DFT results

formula & symmetry & system & functional & remark & result \\
\hline
ZrHfSi₂ & Pm & - & rSCAN & doubtful: it includes the strain energy of another functional's geometry & energy of formation -0.9 eV/atom \\
InB₄Sb₅ & Cm & - & SevenNet-l3i5 (machine-learned potential) & - & volume 21 Å³/atom \\
Ta₃NbC₄ & Pm-3m & - & DFT-PBE & - & energy of formation -0.6 eV/atom \\
WMo₃N₄ & P-3m1 & uniaxial [1-100] strain of +2% & DFT (LDA) & - & density of states within about 0.2 eV of the Fermi level 0.433 states/eV per atom; energy relative to the unstrained cell 5.580 meV/atom; uniaxial stress, positive in tension 9.874 GPa \\
SrPb₃ & Pm-3m & - & DFT-PBEsol & doubtful & density of states within about 0.2 eV of the Fermi level 0.453 states/eV per atom; mean Fermi velocity 4.659 10⁵ m/s \\
Hg2SeTe & R3m & -2% uniaxial strain along [0001] & PET-OMat-S (machine-learned potential) & - & volume 34 Å³/atom \\
Ba₂ZrTiO₆ & Amm2 & - & rigid-ion Morse (force field) & doubtful & volume 14 Å³/atom \\
In₅P₃As₂ & R3m & - & PBEsol+D3 & - & volume 26 Å³/atom \\